Computed values

ZnNiCoZr [F222, #22], -3% biaxial strain in the (110) plane by PET-OMat-S (machine-learned potential) (remark: doubtful: it relaxed to a cell whose proportions differ from the given one's by over 8%) → volume 13.9 Å^3/atom
Sc<sub>6</sub>S<sub>2</sub>OSe<sub>6</sub> [Imm2, #44], -2.4% biaxial strain in the (001) plane by GGA-PBEsol → volume 29.1 Å^3/atom
Hf5SSe4Te5 [P3m1] by N12 (remark: doubtful: it includes the strain energy of another functional's geometry) → formation enthalpy -1.02 eV atom⁻¹
FePd<sub>3</sub>Co<sub>2</sub> [Pmm2, #25] by MACE-MPA-0 (machine-learned potential) (remark: without LO-TO splitting) → highest optical phonon frequency at Γ 214 cm^-1